| crystal | symmetry | system | method | remark | surface energy [J/m²] | expt. |
|---|---|---|---|---|---|---|
| Sb₂F₁₃(012) | No. 2 | terminated by Sb over F | r2SCAN+rVV10 | The work function lies outside the usual range, so it may be wrong | 0.20 | - |
| CoCu₂SiO₅(111̄) | No. 12 | terminated by half a layer of Cu over Cu and O | r2SCAN+U | - | 1.17 | - |
| C₆H₁₆Ag₂Cl₄N₂(001) | No. 14 | terminated by Cl over H | r2SCAN+rVV10 | - | 0.25 | - |
| titanium platinum gallium antimonide (Ti₂Pt₂GaSb) | No. 122 | (001) face, terminated by half a layer of Pt over Ti₂GaSb | DFT-r2SCAN | - | 2.02 | - |
| rock-salt TaC | Fm-3m | (111) surface, ending in half a plane of Ta over C | DFT-r2SCAN | - | 3.71 | TaC (phase not stated): mean surface energy 1.29 J/m² (1373 K) |
| Mg-Ag-In compound Mg₄Ag₂In₅ | No. 10 | (100) face, terminated by half a layer of In over In and Mg | DFT-r2SCAN | - | 0.59 | - |
| CuBSeS(010) | No. 9 | terminated by S over B | DFT-r2SCAN | - | 0.27 | - |
| matlockite-type barium fluoride chloride(101) | No. 129 | terminated by Cl over F | DFT-r2SCAN | - | 0.42 | - |
| β-cadmium diphosphide(101) | No. 96 | terminated by CdP over P | DFT-r2SCAN | - | 0.74 | - |
| type-I clathrate elemental silicon(211) | No. 223 | terminated by half a layer of Si over Si, Si, 3 Si and 2 Si | DFT-r2SCAN | - | 1.21 | Si (Fd-3m): surface energy 1.23 J/m² ({111} implied) |
| sodium magnesium arsenide (NaMgAs) | No. 129 | (100) face, terminated by half a layer of NaMgAs over NaMgAs | DFT-r2SCAN | - | 0.68 | - |
| lanthanum rhodium gallium silicide (La₃Rh₄Ga₂Si₂) | No. 71 | (100) face, terminated by La₃Rh₄Ga₂Si₂ over La₃Rh₄Ga₂Si₂ | DFT-r2SCAN | - | 1.38 | - |
| C2H6N4O4PRb | Fdd2 | (110) surface, ending in H over O (out of O2H2), N, C (out of CH), H, H (out of CH), H, ON, OH2 (out of O2H2), 2 N and O | r2SCAN+rVV10 | - | 0.35 | - |
| delafossite AgLuO₂(0001) | No. 166 | terminated by half a layer of Ag over O | DFT-r2SCAN | - | 1.22 | - |
| rhodium telluride (Rh₃Te₄) | No. 12 | (201̄) face, terminated by Te over Rh, Te and Rh | DFT-r2SCAN | - | 0.33 | - |
| CaLa5Y6 | C2/m | (001) surface, ending in half a plane of CaLa2 over 3 Y | DFT-r2SCAN | - | 0.92 | - |
| ErMn2Si2 | I4/mmm | (101) surface, ending in half a plane of Er over Mn | DFT-r2SCAN | - | 2.00 | - |
| Fe₂La₂Si₂C(001) | No. 12 | terminated by La over Si | DFT-r2SCAN | - | 0.85 | - |
| CaGa2As2 | R-3m | (10-11) surface, ending in half a plane of Ca over As | DFT-r2SCAN | - | 0.84 | - |
| ytterbium copper tungsten oxide (YbCuW₂O₈) | No. 13 | (010) face, terminated by 4 O over Yb | DFT-r2SCAN | - | 0.47 | - |
| zirconium cobalt silicide (ZrCo₂Si₂) | No. 139 | (103) face, terminated by Co over Si | DFT-r2SCAN | - | 2.18 | - |
| bismuth nickel selenide (BiNiSe) | No. 198 | (201) face, terminated by Ni over BiSe₂ | DFT-r2SCAN | - | 0.53 | - |
| Ta₃SiTe₆(010) | No. 62 | terminated by 3 Te over Ta₃Si | r2SCAN+rVV10 | - | 0.19 | - |
| Ca-Pd-In compound Ca₂Pd₃In | No. 166 | (0001) face, terminated by half a layer of In over Ca | DFT-r2SCAN | - | 1.10 | - |
| ytterbium aluminum germanide (YbAl₂Ge₂) | No. 164 | (0001) face, terminated by Al over Ge | DFT-r2SCAN | - | 0.90 | - |
| 2H-silver gallate(101̄0) | - | terminated by AgO₂ over 2 Ga | DFT-r2SCAN | - | 0.86 | - |
| barium zirconium nitride (BaZrN₂) | No. 129 | (101) face, terminated by Ba over N | DFT-r2SCAN | - | 1.15 | - |
| V5Ge3 | I4/mcm | (100) surface, ending in V over Ge | DFT-r2SCAN | - | 2.06 | - |
| MnGeO₄(010) | No. 65 | terminated by O over MnGeO₂ | r2SCAN+U | - | 1.08 | - |
| silver manganese sulfide (AgMnS₂) | No. 12 | (110) face, terminated by S over AgMn | DFT-r2SCAN | - | 0.23 | - |
| K2PO3F | Pnma | (001) surface, ending in K over 2 O | DFT-r2SCAN | - | 0.40 | - |
| lanthanum tin silicide (La₆Sn₂Si) | No. 38 | (010) face, terminated by La over Sn | DFT-r2SCAN | - | 0.73 | - |